PBEsol ΔSCF on HSE06 geometries gives an added Sn atom (bonded to 6 O at 2.01 to 2.14 Å; 3.0 Å into the amorphous InGaZnO4 from the interface) at Sn on Ga's site with added F (charge 0; 2.8 Å into the amorphous InGaZnO4 from the interface) in a stack of amorphous InGaZnO4 with an amorphous Al2O3 overlayer (remark: atoms' shifts narrowly missed their lab check; one small model of the interface; includes a wider rearrangement of the stack) a Sn 3d5/2 core-level binding energy referenced to the a-InGaZnO4 VBM (calibrated against one experimental line) of 484.89 eV.

r²SCAN ΔSCF on r²SCAN+rVV10 geometries predicts that a Sn atom (in C6H18N3Sn; bonded to 3 N, and to O of the surface) of the adsorbed product of the step O-H* + Sn(NMe2)4 → O-Sn(NMe2)3* + HNMe2 on OH-terminated amorphous SiO2 (4.1 OH nm⁻²) (surface coverage 0.69 nm⁻²) (remark: its lab check passed, but had no case like this; one small patch, and a learned potential made the glass; the surface is metastable, as it has a lower form; its calibration, in a metal, may not carry over; the product may have lower forms) has a Sn 3d5/2 binding energy (referenced to the vacuum level of the adsorbate-free surface, calibrated to one measured line) of 492.62 eV.

r²SCAN ΔSCF on r²SCAN+rVV10 geometries predicts that a Sn atom (in C4H13N2OSn; bonded to O and 2 N, and to 3 O of the surface) of the adsorbed product of the step O-Sn(NMe2)3* + H2O → O-Sn(NMe2)2(OH)* + HNMe2 (earlier: Sn(NMe2)4 binds at O-H and loses NMe2 as HNMe2) on OH-terminated amorphous InGaZnO4 (6.9 OH nm⁻²) (surface coverage 0.86 nm⁻²) (remark: its lab check passed, but had no case like this; one small patch, and a learned potential made the glass; the surface is metastable, as it has a lower form; its calibration, in a metal, may not carry over; the product may have lower forms) has a Sn 3d5/2 binding energy (referenced to the vacuum level of the adsorbate-free surface, calibrated to one measured line) of 490.78 eV.